Simulation summary

K2ZnGeS4 (I-4) / r2SCAN / density ρ 2.84 g/cm³ / energy relative to the most stable decomposition products 25 meV per atom / atomisation energy per atom 3.41 eV/atom